At the DFT-LDA level, ZrMnZn₃Cu [R3m, #160] shows an average DOS within approximately ±0.4 eV of the Fermi level of 0.655 states/eV per atom, a DOS spin polarization near EF of -73.62 %, a modulus of rigidity (Hill average) of 74.30 GPa, a modulus of elasticity (Hill average) of 191.0 GPa, a highest Gamma-point phonon wavenumber of the calculated cell of 351.2 cm-1 and a largest local magnetic moment (spin contribution) of 2.492 μB.

At the HSE12s level, a (010)-cut slab of Ba₃In₂Bi₄ (slab thickness of about 7 Å, indexed in the ordered cell, In atoms nearest the surface replaced with Ga) shows a computed min. direct gap of 0.532 eV.

According to HISS, neutral V_Cs in CsKCl₂F₂ [I4mm, #107] (30-atom supercell) has a computed maximum bandgap in the neighbourhood of the Fermi energy of 5.339 eV, a computed electronic gap between occupied and empty levels of 0.000 eV, a total magnetic moment per cell of 1 μB and a largest local magnetic moment (spin contribution) of 0.143 μB.

According to r2SCAN meta-GGA, BaMn₂Ge₂(101) surface [I4/mmm, #139] (t_film = 7.7 Å) (remark: doubtful: it includes the strain energy of another functional's geometry) has a surface energy σ of 1.03 J/m².

According to r2SCAN meta-GGA, PbAlO₃ [Pm-3m, #221] has an average DOS within approximately ±0.4 eV of the Fermi level of 0.546 states/eV per atom, a modulus of rigidity (Hill average) of 66.19 GPa, a modulus of elasticity (Hill average) of 174.4 GPa, a single-crystal elastic constant C11 of 210.1 GPa, a single-crystal elastic constant C12 of 134.2 GPa and a single-crystal elastic constant C44 of 96.12 GPa.

According to sX-LDA, S substituting for Se (3-fold site) in a sheet of Bi2Se2Te (25% S) has a computed maximum bandgap in the neighbourhood of the Fermi energy of 1.215 eV and a computed electronic gap between occupied and empty levels of 1.215 eV.

According to r2SCAN meta-GGA, neutral V_Ge in YGaGe [P3m1, #156] (24-atom supercell) has a mean radial shift ⟨Δr⟩ of the defect's first neighbours (negative if inward) of -0.649 Å and a maximum change in position of a host atom of 0.669 Å.

According to r2SCAN meta-GGA, YSc5Ga6O18 [P3] has an enthalpy of formation of -3.01 eV/atom.

At the LAK level, VSn₂PtS₇Te [Cm, #8] shows an average DOS within approximately ±0.4 eV of the Fermi level of 0.332 states/eV per atom, a DOS spin polarization near EF of 40.47 % and a largest local magnetic moment (spin contribution) of 1.672 μB.

At the DFT (PBEsol) level, Pd₃Ga [P6₃/mmc, #194] shows a theoretical density of 11.22 g cm⁻³, a mean NN distance of 2.698 Å, a unit-cell edge length a of 5.511 Å, a c-axis lattice parameter of 4.378 Å and a Ga–neighbour distance averaged over the 12 closest atoms of 2.727 Å.

According to HSE06 hybrid DFT, Bi_Sn in NbMoSn₄ [I4/mcm, #140] (1 in every 16 substituted) has an energy of substitution of 0.29 eV.

At the PET-MAD-S 1.6 (machine-learned potential) level, PdPtCu2O4 [P2/m] shows a ΔH_mix relative to PtCuO₂ (R-3m) and PdCuO₂ (R-3m) of -18.00 meV atom⁻¹.

According to HSE06 hybrid DFT, MoW₈Ir₃Pt₃Al₉ [P1, #1] (remark: doubtful: the cell isn't fully relaxed) has a computed energy gap of 0.00 eV.

According to DFT (PBEsol), the (100) surface of CaSnO3 [Pnma] (5.7 Å film) has a conduction band minimum below the vacuum level of 3.70 eV.

At the mBJ level, CaZrNbVO8 [I-4m2] (remark: doubtful) shows a hole effective mass mh* harmonically averaged over directions of 8.359 m₀.

According to r2SCAN meta-GGA, Sb_W in tungsten [Im-3m, #229] (1 in every 32 substituted) has a unit-cell edge length a of 3.176 Å, an average bond length at the dopant site (8 nearest neighbors) of 2.810 Å and a ΔV_atom/V_atom of 0.531 %.

According to r2SCAN meta-GGA, neutral V_Ge (site 2 of 3) in Sn₄Ge₃Si₅ [Pmm2, #25] (24-atom supercell) has an average DOS within approximately ±0.4 eV of the Fermi level of 0.204 states/eV per atom.

According to r2SCAN meta-GGA, Al substituting for Sn in LiSnBr3 [R3c] (1 in 8) has a total magnetic moment per cell of 1 μB and a largest local magnetic moment (spin contribution) of 0.351 μB.

According to r2SCAN meta-GGA, a neutral Al-on-In antisite in InAl3N4 [Cmmm] (32-atom cell) has a mean radial shift ⟨Δr⟩ of the defect's first neighbours (negative if inward) of -0.125 Å and a maximum change in position of a host atom of 0.146 Å.

At the DFT (PBEsol) level, AgCuAl(010) surface [P2₁/m, #11] (t_film = 11.0 Å) (remark: doubtful) shows an E_vac − EF of 4.72 eV.

At the SOGGA level, Ru₂CoAl₃(10-10) surface [P-3m1, #164] (t_film = 10.8 Å) shows an average DOS within approximately ±0.2 eV of the Fermi level of 0.843 states/eV per atom.

According to r2SCAN meta-GGA, As_Se (site 3 of 3) in Zr₂TiSe₃Te₃ [P3m1, #156] (1 in every 12 substituted) (remark: doubtful: the average over energy may be far from the value at the Fermi level itself, and can even change the other way) has an average DOS within approximately ±0.4 eV of the Fermi level of 0.253 states/eV per atom.

According to DSH, Pb_Ga (site 2 of 2) in InGaSe₂ [Pmm2, #25] (1 in every 8 substituted) (remark: doubtful) has a total magnetic moment per cell of 0.000 μB and a largest local magnetic moment (spin contribution) of 0.000 μB.

According to HSE06 hybrid DFT, S_P in W₃P [C2, #5] (1 in every 8 substituted) has an average DOS within approximately ±0.4 eV of the Fermi level of 0.479 states/eV per atom.